Computed values

Formula & Space group & Case & Method & Result & experimental value \\
\hline
lonsdaleite-type elemental tin & - & - & PET-MAD-S 1.6 (machine-learned potential) & VRH shear modulus G 20.08 GPa; Young's modulus (Voigt–Reuss–Hill average) 51.39 GPa; stiffness matrix element C11 68.52 GPa; stiffness matrix element C12 28.37 GPa; stiffness matrix element C13 19.41 GPa; stiffness matrix element C33 78.36 GPa & Sn (body-centred tetragonal, I41/amd): shear modulus 19 GPa; Sn (tetragonal, I41/amd): Young's modulus 49.9 GPa \\
Ag2GaAlO4 & C2/m & at 20 GPa & mBJ & calculated direct gap Eg,dir 2.906 eV & - \\
SrPbRu2O6 & P4/mmm, tetragonal & - & DFT (LDA) & DOS spin polarization near EF 5.02 %; highest spin magnetic moment among all atomic sites 0.405 μB & - \\
TiMo3Se8 & P-6m2, hexagonal & - & r2SCAN+rVV10 & V/N 21 Å3/atom & - \\